compound & symmetry & system & theory & remark & ΔE$_{sub}$ [eV] \\
\hline
Ta$_2$Se & P4/nmm & Ru$_\text{Ta}$ center (13-fold site), substitution level 1/16 & r²SCAN+rVV10+SOC & - & 0.55 \\
orthorhombic PbN₂S₂ & P2₁2₁2₁ & Se at the S position (SeS) (1-fold site), 1 in every 16 substituted & r²SCAN+rVV10 & - & 0.24 \\
MgTi$_3$N & R$\bar{3}$m & Hf$_\text{Ti}$ center, substitution level 1/21 & HSE06 & - & 0.32 \\
TaWMo$_3$ & I4mm & vanadium-on-tungsten substitution, substitution level 1/5 & r2SCAN & - & -0.25 \\
TiCo$_2$Al$_2$ & I4/mmm & Sn$_\text{Al}$ center, substitution level 1/10 & PET-OMat-S (machine-learned potential) & - & 0.93 \\
gahnite (ZnAl$_2$O$_4$) & - & Co$_\text{Zn}$ center, substitution level 1/4 & r2SCAN & - & 1.21 \\
NbS & P3m1 & B$_\text{S}$ center, substitution level 1/18 & r2SCAN & - & 0.55 \\
Ru$_5$CuAl$_6$ & C2/m & Pb$_\text{Al}$ center (next to 6 Al, 2 Cu and 6 Ru), substitution level 1/12 & r2SCAN & - & 3.18 \\
Hf$_3$SnO$_8$ & P2 & S$_\text{O}$ center (site 1 of 4), substitution level 1/16 & r²SCAN+D3(BJ) & doubtful: it includes the strain energy of another functional's geometry & 4.90 \\
ordered PtS$_{0.4}$Se$_{0.6}$Te & P3m1 & Bi$_\text{Te}$ center (site 4 of 5), substitution level 1/15 & PET-OMat-S (machine-learned potential) & doubtful: it includes the strain energy of another functional's geometry & 0.22 \\
ordered Mg$_{0.25}$Cd$_{0.375}$Zn$_{0.375}$S & Pm & Cu$_\text{Mg}$ center (site 2 of 2), substitution level 1/4 & r²SCAN+D3(BJ)-ATM & doubtful: it includes the strain energy of another functional's geometry & 3.48 \\
stannite Cu$_2$ZnSiTe$_4$ & - & S$_\text{Te}$ center, substitution level 1/16 & LDA & - & -0.76 \\
Sn$_3$O$_4$ & P2$_1$/c & Lu$_\text{Sn}$ center (3-fold site), substitution level 1/12 & HSE06+D3(BJ) & doubtful: it includes the strain energy of another functional's geometry & -2.55 \\
TiTa$_2$C$_2$ & C2/c & N$_\text{C}$ center, substitution level 1/12 & PBEsol & - & -1.52 \\
MgLaZn & P31m & Li$_\text{Zn}$ center (next to 6 La and 3 Mg), substitution level 1/9 & MS0 & doubtful: it includes the strain energy of another functional's geometry & 0.91 \\
MgAgSb & I$\bar{4}$c2 & Ge$_\text{Sb}$ center, substitution level 1/8 & PBEsol & - & 0.47 \\